formula & space group & functional & E_form [eV atom⁻¹] \\
\hline
Y2PaRu & Pnma & DFT (r2SCAN) & -0.3 \\
YSc3O6 & Ia-3 & HSEsol & -3.8 \\
YBi3O6 & I-42m & r2SCAN+U & -2.0 \\
SrLaCoCuGe2N2 & Pmm2 & DFT-PBEsol & -0.7 \\
Mg3NiTi4O12 & R-3 & DFT (r2SCAN) & -3.1 \\
UReB4 & P-6m2 & DFT (r2SCAN) & -0.2 \\
Ga4Al2O9 & C2/m & hybrid DFT (HSE06) & -2.3 \\
Ba6SbO4(AsO4)3 & R3m & DFT (r2SCAN) & -2.5 \\